compound; symmetry; case; functional; remark; result; experiment
Ba4SiGe; R-3m; neutral Ge vacancy, 24-atom cell; r2SCAN; -; "average nearest-neighbor outward relaxation at the defect site 0.109 angstrom; largest host-atom relaxation distance 0.116 angstrom"; -
A15 Mo3Ge; -; -; PBEsol; -; length of lattice vector a 4.908 angstrom; a = 4.93 Å (cubic)
La3Al3Si; Imm2; (010) surface, 8.8 Å film; LDA; -; work function 3.36 eV; -
Ba4GeP; P4/mmm, tetragonal; -; MVS; doubtful: the average over energy may be far from the value at the Fermi level itself, and can even change the other way; N(E) within ~0.4 eV of E_F 0.483 states/eV per atom; -
rock-salt InP; -; N substitutional on P (NP), sublattice concentration 1/16; HSE06; -; N(E) within ~0.4 eV of E_F 0.238 states/eV per atom; -
Al5Ni4Ti(110); P4/mmm, tetragonal; 8.0 Å thick film; HSE12s; -; work function 4.64 eV; -
Pt2Ga2Al; P-3m1; Sn substituting for Ga, 1 in 18; HISS; -; N(E) within ~0.4 eV of E_F 0.152 states/eV per atom; -
CoZrBC; -; (100) surface slab, approximately 10 Å thick, indexed in the unit cell of the ordered structure; HSE06; -; calculated energy gap 0.00 eV; -